{"compound": "LaInCu2Te4", "space_group": "P2/m", "system": "on the lattice of YInCu2Te4", "method": "M08-HX", "computed smallest direct gap [eV]": 2.709, "median energy of the optical transitions [eV]": 6.163}
{"compound": "Ba2Sr2Se3Te", "space_group": "Pmmm", "system": "-1% biaxial strain in the (001) plane", "method": "SevenNet-0 (machine-learned potential)", "volume [Å³/atom]": 36}
{"compound": "CrV2CN2", "space_group": "Fmmm", "system": "+1% biaxial strain in the (001) plane", "method": "PBEsol", "lattice constant a [Å]": 4.105, "lattice constant b [Å]": 4.108, "lattice constant c [Å]": 12.28, "density [g/cm³]": 6.216, "mean distance to the nearest neighbour [Å]": 1.982, "shortest distance from V to its first shell of neighbours [Å]": 1.918}
{"compound": "SbGaO2S", "space_group": "P4mm", "method": "r2SCAN", "volume [Å³/atom]": 16}
{"compound": "KYbBr3", "space_group": "Pm-3m", "system": "+1.5% biaxial strain in the (111) plane", "method": "HSE06", "remark": "doubtful: two programs disagree under PBEsol", "energy relative to the unstrained cell [meV/atom]": 1.482}
{"compound": "In6GaSb7", "space_group": "R3", "method": "PBEsol", "shear modulus (Hill average) [GPa]": 21.50, "Young's modulus (Hill average) [GPa]": 55.43, "elastic constant C11 [GPa]": 76.62, "elastic constant C12 [GPa]": 29.76, "elastic constant C13 [GPa]": 25.22, "elastic constant C33 [GPa]": 81.34}
{"compound": "InGa4P2Sb3", "space_group": "Imm2", "method": "PET-MAD-S 1.6 (machine-learned potential)", "shear modulus (Hill average) [GPa]": 32.86, "Young's modulus (Hill average) [GPa]": 81.98, "Poisson's ratio (Hill average)": 0.247, "Vickers hardness (empirical estimate) [GPa]": 4.962, "longitudinal speed of sound in a polycrystal [km/s]": 4.331, "transverse speed of sound in a polycrystal [km/s]": 2.509}
{"compound": "SrMnP", "space_group": "P4/nmm", "system": "at 4.5 GPa", "method": "SevenNet-l3i5 (machine-learned potential)", "remark": "doubtful: it relaxed to a cell whose proportions differ from the given one's by over 8%", "volume [Å³/atom]": 20}
{"compound": "tungsten diboride (WB2)", "space_group": "R-3m", "method": "optB86b-vdW", "energy of formation [eV/atom]": -0.4}
{"compound": "TlPS3", "space_group": "Immm", "method": "PET-OMat-S (machine-learned potential)", "energy of formation [eV/atom]": -0.3}
{"compound": "MgZnGe", "space_group": "P6_3/mmc", "method": "PET-OMAD-S (machine-learned potential)", "volume [Å³/atom]": 18}
{"compound": "HfSn2Te6", "space_group": "C2/m", "system": "-1% uniaxial strain along [001]", "method": "rev-vdW-DF2", "volume [Å³/atom]": 31}
{"compound": "Cd2Be3Se5", "space_group": "I-4m2", "method": "r2SCAN", "hole mass (harmonic mean over directions) [m_e]": 0.373}
{"compound": "CaGaSn", "space_group": "P63/mmc", "system": "at 1 GPa", "method": "HSE06", "remark": "doubtful", "density of states within about 0.4 eV of the Fermi level [states/eV per atom]": 0.113}
{"compound": "CuHgF5", "space_group": "C2/m", "method": "PBEsol", "net moment [μB/atom]": 0.1}
{"compound": "Mg2CdI6", "space_group": "C2/m", "method": "GLLB-SC", "remark": "doubtful", "hole mass (harmonic mean over directions) [m_e]": 0.799}
{"compound": "aluminum tetraoxycarbide (Al4CO4)", "space_group": "Cmc2_1", "system": "+2.25% shear strain between [010] and [100]", "method": "HSE06", "computed band gap [eV]": 5.2}
{"compound": "MgZn7S8", "space_group": "I-42m", "method": "r2SCAN", "hole mass (harmonic mean over directions) [m_e]": 0.436}
{"compound": "Mn2C", "space_group": "P6_3/mmc", "system": "on the lattice of Mn2N", "method": "HISS", "computed band gap [eV]": 0.0}
{"compound": "RhCo3N", "space_group": "Pm-3m", "method": "PBEsol", "energy of formation [eV/atom]": 0.0}
{"compound": "AuCu2GaS4", "space_group": "Fmm2", "method": "r2SCAN", "lattice constant a [Å]": 7.643, "lattice constant b [Å]": 7.645, "lattice constant c [Å]": 10.46, "density [g/cm³]": 5.675, "mean distance to the nearest neighbour [Å]": 2.294}
{"compound": "hexagonal hafnium diboride", "system": "+3% uniaxial strain along [0001]", "method": "r2SCAN", "lattice constant a [Å]": 3.118, "lattice constant c [Å]": 3.583, "density [g/cm³]": 11.02, "mean distance to the nearest neighbour [Å]": 2.047, "shortest distance from B to its first shell of neighbours [Å]": 1.800, "longest distance from B to its first shell of neighbours [Å]": 1.800, "experimental value": "unstrained HfB2 (AlB2 type, P6/mmm): density = 11.2 g/cm³ (X-ray density); unstrained HfB2 (C32, P6/mmm): a = 3.14, c = 3.47 Å"}
{"compound": "C10H8Br2F2Sb2Pt", "space_group": "P-1", "method": "r2SCAN+D3(BJ)", "computed smallest direct gap [eV]": 0.437}
{"compound": "Hf2CoCu3Al2", "space_group": "P3m1", "method": "BLYP", "density of states within about 0.2 eV of the Fermi level [states/eV per atom]": 0.548}